{"formula": "SrPdRuGe2", "sg": "I-4m2, no. 119", "case": "using the SrNiRuGe2 cell parameters", "xc": "AM05", "density of states within about 0.2 eV of the Fermi level [states/eV per atom]": 0.340}
{"formula": "TiNbAlC", "sg": "P-3m1, no. 164", "xc": "optB88-vdW", "density of states within about 0.2 eV of the Fermi level [states/eV per atom]": 0.320}
{"formula": "ZrNbAl4", "sg": "F-43m, no. 216", "xc": "OFR2", "density of states within about 0.2 eV of the Fermi level [states/eV per atom]": 0.390}
{"formula": "Zr3NbGa2C2", "sg": "P3m1, no. 156", "xc": "GGA-PBEsol", "density of states within about 0.2 eV of the Fermi level [states/eV per atom]": 0.360, "shear modulus (Hill average) [GPa]": 95.76, "Young's modulus (Hill average) [GPa]": 236.2, "elastic constant C11 [GPa]": 275.0, "elastic constant C12 [GPa]": 77.43, "elastic constant C13 [GPa]": 96.14}
{"formula": "Zr3Cu4Ge2", "sg": "P-62m, no. 189", "xc": "GGA-PBEsol", "density of states within about 0.2 eV of the Fermi level [states/eV per atom]": 0.363}
{"formula": "Ta4GaAlC2", "sg": "P-6m2", "xc": "SOGGA", "density of states within about 0.2 eV of the Fermi level [states/eV per atom]": 0.345}
{"formula": "Tl2Se (thallium(I) selenide)", "sg": "P-3m1, no. 164", "xc": "vdW-DF-cx", "density of states within about 0.2 eV of the Fermi level [states/eV per atom]": 0.057}
{"formula": "MgGa", "sg": "P-6m2, no. 187", "xc": "v2-sregTM", "density of states within about 0.2 eV of the Fermi level [states/eV per atom]": 0.371, "mean Fermi velocity [10⁵ m/s]": 12.07}
{"formula": "Sc2SnSe", "sg": "R-3m, no. 166", "case": "using the Sc2GeSe cell parameters", "xc": "r²SCAN-L", "density of states within about 0.2 eV of the Fermi level [states/eV per atom]": 0.357, "mean Fermi velocity [10⁵ m/s]": 4.404}
{"formula": "CsAgAsCl6", "sg": "C2, no. 5", "xc": "r²SCAN", "remark": "doubtful: the average over energy may be far from the value at the Fermi level itself, and can even change the other way", "density of states within about 0.2 eV of the Fermi level [states/eV per atom]": 0.580}
{"formula": "TiNiAl2", "sg": "P4/mmm, no. 123", "xc": "r²SCAN", "density of states within about 0.2 eV of the Fermi level [states/eV per atom]": 0.455, "mean Fermi velocity [10⁵ m/s]": 4.170, "Drude plasma energy (mean over directions) [eV]": 4.316, "Drude plasma energy (in the basal plane) [eV]": 4.165, "Drude plasma energy (along c) [eV]": 4.605, "resistivity times mean free path, ρλ (mean over directions) [10⁻¹⁶ Ω m²]": 13.39}
{"formula": "In4PbS3", "sg": "I4/mmm, no. 139", "xc": "HSE", "density of states within about 0.2 eV of the Fermi level [states/eV per atom]": 0.235}
{"formula": "Nb6IrSn", "sg": "Pm-3", "xc": "HSE", "density of states within about 0.2 eV of the Fermi level [states/eV per atom]": 0.770}
{"formula": "VCuAl", "sg": "P4/nmm, no. 129", "xc": "AM05", "density of states within about 0.2 eV of the Fermi level [states/eV per atom]": 0.502}
{"formula": "Al2Cu", "sg": "Pmmm, no. 47", "xc": "r²SCAN", "density of states within about 0.2 eV of the Fermi level [states/eV per atom]": 0.284}
{"formula": "Cu2NiAl3", "sg": "P4/mmm, no. 123", "xc": "optB88-vdW", "density of states within about 0.2 eV of the Fermi level [states/eV per atom]": 0.237}
{"formula": "NbPt3", "sg": "Pm-3m, no. 221", "case": "using the NbCo3 cell parameters", "xc": "r²SCAN", "density of states within about 0.2 eV of the Fermi level [states/eV per atom]": 0.920, "mean Fermi velocity [10⁵ m/s]": 3.692}
{"formula": "MoPt2Au", "sg": "P4/mmm, no. 123", "case": "using the MoPt2Cu cell parameters", "xc": "AM05", "density of states within about 0.2 eV of the Fermi level [states/eV per atom]": 0.515, "mean Fermi velocity [10⁵ m/s]": 5.358}
{"formula": "Sc3NiAu2", "sg": "P4/mmm, no. 123", "xc": "GGA-PBEsol", "density of states within about 0.2 eV of the Fermi level [states/eV per atom]": 0.781, "Drude plasma energy (mean over directions) [eV]": 5.412, "Drude plasma energy (in the basal plane) [eV]": 5.749, "Drude plasma energy (along c) [eV]": 4.666, "resistivity times mean free path, ρλ (mean over directions) [10⁻¹⁶ Ω m²]": 9.277, "resistivity times mean free path, ρλ (in the basal plane) [10⁻¹⁶ Ω m²]": 8.622}
{"formula": "LaFe2Ge2", "sg": "I4/mmm, no. 139", "case": "+1.6% [100] uniaxial strain, lateral dimensions fixed", "xc": "r²SCAN", "density of states within about 0.2 eV of the Fermi level [states/eV per atom]": 0.667, "energy relative to the unstrained cell [meV/atom]": 2.952, "uniaxial stress, positive in tension [GPa]": 3.464}
{"formula": "AgCuSb2S4", "sg": "I-42m", "xc": "DFT-LDA", "density of states within about 0.2 eV of the Fermi level [states/eV per atom]": 0.268}
{"formula": "Mg4NiRh", "sg": "Cmmm, no. 65", "case": "(010) biaxial strain, ε = -1%", "xc": "GGA-PBEsol", "density of states within about 0.2 eV of the Fermi level [states/eV per atom]": 0.405}
{"formula": "Ca2Ag3", "sg": "Immm, no. 71", "xc": "r²SCAN+rVV10", "density of states within about 0.2 eV of the Fermi level [states/eV per atom]": 0.456}
{"formula": "W2Rh2CuAl3", "sg": "P4mm, no. 99", "xc": "HSE", "density of states within about 0.2 eV of the Fermi level [states/eV per atom]": 0.383}